DFT results

## Ca-Au-Zn compound CaAu6Zn6 (space group P6/mmm, no. 191), neutral point defect Au_Zn, 39 atoms/cell
HSE12 results
density of states within about 0.4 eV of the Fermi level: 0.273 states/eV per atom

## Au5In3 (space group Cmcm)
DFT-r2SCAN results
density of states within about 0.4 eV of the Fermi level: 0.296 states/eV per atom

## RhPdNi2Ge2 (space group P4mm), neutral Pd-on-Ge antisite (next to 4 Ni, 4 Pd and 1 Rh), 24-atom cell
DFT-HSE06 results
density of states within about 0.4 eV of the Fermi level: 0.465 states/eV per atom

## WPd12In3 (space group P4/mmm), neutral Pd vacancy (site 3 of 5), 32-atom cell
DFT-PBEsol results
density of states within about 0.4 eV of the Fermi level: 0.520 states/eV per atom

## Ti-Ta-Nb-Co compound TiTa2NbCo8 (space group Pmm2, no. 25)
DFT-r2SCAN results
density of states within about 0.4 eV of the Fermi level: 1.073 states/eV per atom
spin polarisation near the Fermi level: 1.13 %
largest spin moment on one atom: 1.561 μB

## Co-Al compound CoAl3 (space group P-1, no. 2)
DFT-r2SCAN results
density of states within about 0.4 eV of the Fermi level: 0.262 states/eV per atom

## GdMnSi (space group P4/nmm), neutral Si vacancy, 24-atom cell
DFT-PBEsol results
density of states within about 0.4 eV of the Fermi level: 0.967 states/eV per atom
spin polarisation near the Fermi level: -20.73 %
net spin moment of the cell: 75.32 μB
largest spin moment on one atom: 7.144 μB

## SrPt2In2 (space group P21/m)
DFT (LDA) results
density of states within about 0.4 eV of the Fermi level: 0.481 states/eV per atom

## hafnium nickel silicide (HfNi2Si2) (space group I4/mmm, no. 139), point defect Bi_Ni, 1 out of 10
DFT-PBEsol results
density of states within about 0.4 eV of the Fermi level: 0.418 states/eV per atom

## Ba-Sr-Zn-Ga compound Ba5SrZn6Ga2 (space group P1, no. 1), close dopant pair
r2SCAN+SOC results
density of states within about 0.4 eV of the Fermi level: 0.765 states/eV per atom

## cobalt silicide (Co2Si) (space group Pnma, no. 62)
MS0 results
density of states within about 0.4 eV of the Fermi level: 0.509 states/eV per atom
spin polarisation near the Fermi level: 27.66 %
largest spin moment on one atom: 0.926 μB

## V-Rh-Pt compound VRh2Pt (space group Ama2, no. 40), neutral point defect Va_Rh (next to 4 Pt, 4 Rh and 4 V), 32 atoms/cell
DFT-PBEsol results
density of states within about 0.4 eV of the Fermi level: 0.814 states/eV per atom

## hafnium vanadium nitride (Hf2VN3) (space group P-3m1, no. 164), neutral point defect Va_V, 24 atoms/cell
DFT-r2SCAN results
density of states within about 0.4 eV of the Fermi level: 0.295 states/eV per atom
spin polarisation near the Fermi level: 30.52 %
net spin moment of the cell: 5.813 μB
largest spin moment on one atom: 1.678 μB

## Ni-Al compound Ni5Al (space group Cmmm, no. 65), point defect Sn_Al, 1 out of 6
DFT-r2SCAN results
density of states within about 0.4 eV of the Fermi level: 0.866 states/eV per atom
spin polarisation near the Fermi level: -52.79 %
net spin moment of the cell: 12.43 μB
largest spin moment on one atom: 0.524 μB

## Sr-Ga-Al compound Sr3Ga2Al2 (space group C2/m, no. 12), point defect Zn_Al, 1 out of 8
HISS results
density of states within about 0.4 eV of the Fermi level: 0.462 states/eV per atom

## manganese boride (MnB) (space group Cmcm, no. 63), point defect C_B, 25% C-doped
OFR2 results
density of states within about 0.4 eV of the Fermi level: 0.485 states/eV per atom
spin polarisation near the Fermi level: 0.12 %
net spin moment of the cell: 6.831 μB
largest spin moment on one atom: 1.844 μB

## Ta-W compound Ta3W (space group P4/mmm, no. 123), point defect Ti_W, 1 out of 8
DFT-PBEsol results
density of states within about 0.4 eV of the Fermi level: 1.105 states/eV per atom

## Pt-Cu compound PtCu5 (space group C2/m, no. 12)
DFT-PBEsol results
density of states within about 0.4 eV of the Fermi level: 0.358 states/eV per atom

## spinel MgV2O4, point defect Ca_V, 25% Ca-doped
mBEEF results
remark: not the ground state; doubtful: the cells may differ in a second way, such as a distortion that only some of them made, so their differences needn't come from the stated change
density of states within about 0.4 eV of the Fermi level: 0.334 states/eV per atom

## zirconium titanium niobium nitride (Zr4TiNbN6) (space group P3m1, no. 156), neutral point defect v_N (site 6 of 6), 48 atoms/cell
DFT-PBEsol results
density of states within about 0.4 eV of the Fermi level: 0.375 states/eV per atom

## cobalt aluminum silicide (Co2AlSi2) (space group P-3m1, no. 164), point defect Ag_Co, 1 out of 12
rMS-RPBEl results
density of states within about 0.4 eV of the Fermi level: 0.263 states/eV per atom

## Ca-Pd-Au compound Ca2Pd3Au (space group R-3m, no. 166), neutral point defect Au_Pd, 24 atoms/cell
vdW-DF2 results
density of states within about 0.4 eV of the Fermi level: 0.410 states/eV per atom

## bismuth sulfide (Bi5S8) (space group F-43m, no. 216), neutral point defect Bi_i, 26 atoms/cell
DFT-r2SCAN results
density of states within about 0.4 eV of the Fermi level: 0.099 states/eV per atom

## potassium titanium iron oxide (K2TiFeO6) (space group P4mm, no. 99), neutral point defect v_O (next to 1 Ti), 40 atoms/cell
DFT-r2SCAN results
remark: doubtful
density of states within about 0.4 eV of the Fermi level: 0.153 states/eV per atom
spin polarisation near the Fermi level: 34.78 %
net spin moment of the cell: 11.01 μB

## Ag-Cu compound Ag6Cu (space group R-3, no. 148)
DFT-r2SCAN results
density of states within about 0.4 eV of the Fermi level: 0.261 states/eV per atom

## WRuNi2 (space group P4/mmm), Pt substituting for Ru, 1 in 8
optB88-vdW results
density of states within about 0.4 eV of the Fermi level: 0.813 states/eV per atom

## dysprosium iridium silicide (DyIr2Si2) (space group I4/mmm, no. 139), neutral point defect v_Ir, 25 atoms/cell
DFT-PBEsol results
density of states within about 0.4 eV of the Fermi level: 1.172 states/eV per atom
spin polarisation near the Fermi level: -69.39 %
net spin moment of the cell: 23.79 μB
largest spin moment on one atom: 4.728 μB

## calcium iridium zinc silicide (Ca2Ir4ZnSi3) (space group P-4m2, no. 115), point defect Al_Si (4-fold site), 1 out of 9
DFT-r2SCAN results
density of states within about 0.4 eV of the Fermi level: 0.309 states/eV per atom

## L12 NbRu3, point defect As_Nb, 1 out of 8
DFT-PBEsol results
density of states within about 0.4 eV of the Fermi level: 1.078 states/eV per atom

## Y-Pd-Ga compound YPd5Ga (space group P4/mmm, no. 123), point defect Sn_Ga, 1 out of 4
MS-B86bl results
density of states within about 0.4 eV of the Fermi level: 0.426 states/eV per atom

## L12 Ni3Sn (space group Pm-3m), Ir substituting for Ni, 1 in 24
optB86b-vdW results
density of states within about 0.4 eV of the Fermi level: 0.890 states/eV per atom

## lanthanum palladium selenide (LaPd4Se2) (space group P42/mnm, no. 136), point defect Ba_La, 1 out of 4
DFT-PBEsol results
density of states within about 0.4 eV of the Fermi level: 0.518 states/eV per atom